formula; symmetry; theory; result
Y4Fe3B6; No. 12; r2SCAN meta-GGA; "elastic modulus c11 283 GPa; elastic modulus c12 37.7 GPa; elastic modulus c13 39.5 GPa; elastic modulus c22 283 GPa; elastic modulus c23 23.1 GPa; elastic modulus c33 184 GPa"
RbSbTeO6; P312; r2SCAN meta-GGA; "elastic modulus c11 176 GPa; elastic modulus c12 85.3 GPa; elastic modulus c13 18.8 GPa; elastic modulus c33 48.3 GPa; elastic modulus c44 14.6 GPa; elastic modulus c15 -5.8 GPa"
C10H12O14Y2; P-1; r²SCAN+rVV10; "elastic modulus c45 -5.1 GPa; elastic modulus c46 -1.6 GPa; elastic modulus c56 5.0 GPa"
Ba2Mg2P3; No. 12; r²SCAN+rVV10; "elastic modulus c44 34.8 GPa; elastic modulus c55 35.7 GPa; elastic modulus c66 32.1 GPa; elastic modulus c15 -4.9 GPa; elastic modulus c25 4.8 GPa; elastic modulus c35 -0.6 GPa"
perovskite YTiO3; -; r²SCAN+U; "elastic modulus c44 70.7 GPa; elastic modulus c55 76.2 GPa; elastic modulus c66 94.7 GPa"
SiAsS3; No. 12; r²SCAN+rVV10; elastic modulus c46 6.5 GPa
Zr4PdSi; No. 124; r2SCAN meta-GGA; "elastic modulus c11 207 GPa; elastic modulus c12 101 GPa; elastic modulus c13 81.7 GPa; elastic modulus c33 224 GPa; elastic modulus c44 53.6 GPa; elastic modulus c66 37.1 GPa"
Sc6SnP2S3; No. 12; r2SCAN meta-GGA; elastic modulus c46 -12.4 GPa
samsonite (Ag4MnSb2S6); -; r2SCAN meta-GGA; elastic modulus c46 -1.4 GPa
NpFe2Ge2; No. 12; r2SCAN meta-GGA; "elastic modulus c44 77.8 GPa; elastic modulus c55 66.7 GPa; elastic modulus c66 62.6 GPa; elastic modulus c15 -4.7 GPa; elastic modulus c25 -7.7 GPa; elastic modulus c35 13.5 GPa"
Hf4AuC2N; No. 166; r2SCAN meta-GGA; "elastic modulus c11 404 GPa; elastic modulus c12 106 GPa; elastic modulus c13 124 GPa; elastic modulus c33 365 GPa; elastic modulus c44 121 GPa; elastic modulus c14 -21.8 GPa"
Sr2VO3(PO4); Cm; r2SCAN meta-GGA; elastic modulus c46 25.9 GPa